{"formula": "a-InGaZnO4 obtained at a quenching rate of 270 K ps⁻¹", "case": "In atom (with a share of the trapped electrons; neighbours O at 2.16, 2.19, 2.19, 2.25 and 2.55 Å; nearest metal Zn at 2.63 Å; 2.0 Å from the defect) at an O vacancy (charge 0; the missing O was bonded to 1 In, 1 Ga and 2 Zn; nearest metals Zn at 1.8 Å, Ga at 1.9 Å, In at 2.0 Å, Zn at 2.5 Å and Zn at 3.7 Å)", "xc": "LAK ΔSCF on r²SCAN geometries", "remark": "not checked against measurements; a learned potential made the glass", "In 3d core-level shift (CLS) from the mean In binding energy in the pristine film [eV]": -0.30}